Simulation summary

[r2SCAN] TlBa7(O2)8(101) (Fmm2, orthorhombic): surface energy = 0.42 J/m2